First-principles data

Lu2MoO6 [C2/c], gap: HSE06, wavelength: 589, thickness: 500 by r2SCAN with independent particles and HSE06's gap, at 589 nm → index of refraction at λ = 589 nm (if hν is below the direct bandgap) 2.24, birefringence at 589 nm (if below the direct band gap) 0.127
SrScSi4N7 [P63mc], gap: HSE06, wavelength: 589, thickness: 500 by r2SCAN with independent particles and HSE06's gap, at 589 nm → index of refraction at λ = 589 nm (if hν is below the direct bandgap) 2.19, birefringence at 589 nm (if below the direct band gap) 0.010
Ti3Mg2O8 [P63mc], gap: HSE06, wavelength: 589, thickness: 500 by r2SCAN with independent particles and HSE06's gap, at 589 nm → index of refraction at λ = 589 nm (if hν is below the direct bandgap) 2.16, birefringence at 589 nm (if below the direct band gap) 0.256
PaCsO3 [Pm-3m], gap: own, wavelength: 589, thickness: 500 by r2SCAN with independent particles and r2SCAN's gap, at 589 nm → index of refraction at λ = 589 nm (if hν is below the direct bandgap) 2.25, birefringence at 589 nm (if below the direct band gap) 0.000
CdCN2 (cadmium cyanamide) [R-3m], gap: own, wavelength: 589, thickness: 500 by r2SCAN+rVV10 with independent particles and r2SCAN+rVV10's gap, at 589 nm → index of refraction at λ = 589 nm (if hν is below the direct bandgap) 2.20, birefringence at 589 nm (if below the direct band gap) 0.860
MgAl2GeN4 [Pmn21], gap: HSE06, wavelength: 589, thickness: 500 by r2SCAN with independent particles and HSE06's gap, at 589 nm → index of refraction at λ = 589 nm (if hν is below the direct bandgap) 2.08, birefringence at 589 nm (if below the direct band gap) 0.033
InNi2SbO6 [R3], gap: HSE06, wavelength: 589, thickness: 500 by r2SCAN+U with independent particles and HSE06's gap, at 589 nm → index of refraction at λ = 589 nm (if hν is below the direct bandgap) 2.087, birefringence at 589 nm (if below the direct band gap) 0.027
Sr2YNbO6 [P21/c], gap: HSE06, wavelength: 589, thickness: 500 by r2SCAN with independent particles and HSE06's gap, at 589 nm → index of refraction at λ = 589 nm (if hν is below the direct bandgap) 2.046, birefringence at 589 nm (if below the direct band gap) 0.011